Calculated properties

compound, system, method, remark, result
transition state of the gas-phase reaction Hf(CH3)2Cp2 + cyclo[OSiH2OSiH2OSiH2] → Hf(OSiH2OSiH2OSiH2(cyclo[CHCHCHCHCH]))(CH3)2Cp, singlet path; second reactant: a molecular model of a siloxane ring of three Si; surface modeled: silica, ωB97X-D3(BJ), "another of the model's groups binds in the highest saddle, which may lie too low", Si-C distance (forming bond) 2.51 Å; Si-C Mayer bond order (forming bond) 0.27
first transition state in the aqueous cleavage of the Si-C bond of Si(OH)3-CH2SiH3 (a cluster model of SiC or SiCO) by HF2⁻, "1 further explicit water, etchant at 1 mol/L, associative path; at this point: Si-F forms", B3LYP-D4/C-PCM, -, Si-C distance (bond to the leaving group) 1.865 Å; magnitude of the imaginary frequency 141 cm-1; Si-F distance (forming bond) 2.144 Å; angle between the forming bond and the bond to the leaving group 85 degrees
gas-phase ligand exchange SiH3N(CH3)2 + Zn(C2H5)2 → SiH3CH2CH3 + Zn(N(CH3)2)(C2H5), -, ωB97X-D3(BJ), -, Si-C distance (new bond in the first product) 1.87 Å; Si-C Mayer bond order (new bond in the first product) 1.06; Hirshfeld charge on the Si in the first product 0.30 e; Zn-N distance (new bond in the second product) 1.82 Å; Zn-N Mayer bond order (new bond in the second product) 0.98; Hirshfeld charge on the Zn in the second product 0.50 e
gaseous Si(CH2tBu)F3⁻, "doublet, anion of: trifluoro(neopentyl)silane", ωB97X-D3(BJ), the ion is at best metastable, Si-C distance (center to ligand) 1.911 Å; shortest Si-F distance (center to ligand) 1.655 Å; longest Si-F distance (center to ligand) 1.713 Å; smallest C-Si-F angle 97 degrees; largest C-Si-F angle 103 degrees; smallest F-Si-F angle 93 degrees
product complex of the gas-phase reaction Al(CH3CH(CH3)O)(CH3)2 + Si(OCH3)(OSiH3)3 → Al(CH3CH(CH3)O)(CH3O)(CH3) + Si(CH3)(OSiH3)3, singlet; second reactant: a molecular model of a methoxy group; surface modeled: silica, ωB97X-D3(BJ), -, Si-C distance (bond that the reaction forms) 1.84 Å; Si-C Mayer bond order (bond that the reaction forms) 1.24
intermediate in the aqueous cleavage of the Si-C bond of Si(OH)3-CH2SiH3 (a cluster model of SiC or SiCO) by HF2⁻, "4 further explicit waters, etchant at 1 mol/L, associative path; at this point: adduct", B3LYP-D4/C-PCM, -, Si-C distance (bond to the leaving group) 1.876 Å; Si-F distance (new bond) 1.813 Å; angle between the new bond and the bond to the leaving group 91 degrees
first transition state in the aqueous cleavage of the Si-C bond of Si(OSiH3)3-CH3 (a cluster model of a low-k organosilicate) by NH2O⁻, "3 further explicit waters, etchant at 1 mol/L, associative path; at this point: Si-O forms", B3LYP-D4/C-PCM, -, Si-C distance (bond to the leaving group) 1.851 Å; magnitude of the imaginary frequency 118 cm-1; Si-O distance (forming bond) 2.513 Å; angle between the forming bond and the bond to the leaving group 81 degrees
first transition state in the aqueous cleavage of the Si-C bond of Si(OH)F2-CH3 (a cluster model of a low-k organosilicate) by HF, "3 further explicit waters, etchant at 1 mol/L, associative path; at this point: Si-F forms and 2 H transfers", B3LYP-D4/C-PCM, -, Si-C distance (bond to the leaving group) 1.849 Å; magnitude of the imaginary frequency 232 cm-1; Si-F distance (forming bond) 2.165 Å; angle between the forming bond and the bond to the leaving group 83 degrees
first transition state in the aqueous cleavage of the Si-C bond of Si(OH)F2-CH3 (a cluster model of a low-k organosilicate) by F⁻, "3 further explicit waters, etchant at 1 mol/L, associative path; at this point: Si-F forms", B3LYP-D4/C-PCM, -, Si-C distance (bond to the leaving group) 1.846 Å; magnitude of the imaginary frequency 158 cm-1; Si-F distance (forming bond) 2.291 Å; angle between the forming bond and the bond to the leaving group 83 degrees
product complex (PC) for the silylation Co(CH2CHCH2)(CO)3(g) + Si2H6(g) → Co(SiH3)(CO)3(g) + SiH3CH2CHCH2(g), singlet state, ωB97X-D3(BJ), -, Si-C distance (bond that the reaction forms) 1.88 Å; Si-C Mayer bond order (bond that the reaction forms) 1.03
gaseous SiMe3(StBu), name: (tert-butanethiolato)trimethylsilane, ωB97X-D3(BJ), -, Si-C distance (center to ligand) 1.872 Å; Si-S distance 2.140 Å; smallest C-Si-C angle 109 degrees; largest C-Si-C angle 110 degrees; smallest C-Si-S angle 102 degrees; largest C-Si-S angle 114 degrees
the transition state of the gas-phase ligand exchange Si(CH3)4 + AlH3 → SiH(CH3)3 + AlH2(CH3), singlet path, ωB97X-D3(BJ), -, Si-C distance (breaking bond) 2.43 Å; Si-C Mayer bond order (breaking bond) 0.40; Al-H distance (breaking bond) 1.64 Å; Al-H Mayer bond order (breaking bond) 0.47; Si-H distance (forming bond) 1.71 Å; Si-H Mayer bond order (forming bond) 0.41
the reactant complex of the gas-phase ligand exchange Ga(CH3)3 + SiH3N(CH3)2 → Ga(N(CH3)2)(CH3)2 + SiH3CH3, singlet, ωB97X-D3(BJ), -, Si-C distance (bond that the reaction forms) 3.35 Å; Si-C Mayer bond order (bond that the reaction forms) 0.03
first transition state in the aqueous cleavage of the Si-C bond of SiF3-CH3 (a cluster model of a low-k organosilicate) by F⁻, "3 further explicit waters, etchant at 1 mol/L, associative path; at this point: Si-F forms and Si-O forms", B3LYP-D4/C-PCM, -, Si-C distance (bond to the leaving group) 1.851 Å; magnitude of the imaginary frequency 86 cm-1
gaseous SiPhF2⁻, "singlet, anion of: difluoro(phenyl)silicon", ωB97X-D3(BJ), -, Si-C distance (center to ligand) 1.959 Å; Si-F distance (center to ligand) 1.684 Å; C-Si-F angle 96 degrees; F-Si-F angle 97 degrees
transition state of the gas-phase ligand exchange Zn(CH3)2 + SiH3N(CH3)2 → Zn(N(CH3)2)(CH3) + SiH3CH3, on the singlet potential energy surface, ωB97X-D3(BJ), -, Si-C distance (forming bond) 2.22 Å; Si-C Mayer bond order (forming bond) 0.63